Calculated properties

- cubic LiAlSi (F-43m): G0W0 from r²SCAN, before the exciton calculated G₀W₀ quasiparticle gap (excitonic effects neglected) 0.66 eV
- ilmenite MgSnO3: G0W0 from r²SCAN, before the exciton calculated G₀W₀ quasiparticle gap (excitonic effects neglected) 5.38 eV
- TiGeO4 (Cmmm): G0W0 from r²SCAN, before the exciton calculated G₀W₀ quasiparticle gap (excitonic effects neglected) 3.20 eV
- KMo2SbO8 (P-1): G0W0 from r²SCAN, before the exciton calculated G₀W₀ quasiparticle gap (excitonic effects neglected) 4.24 eV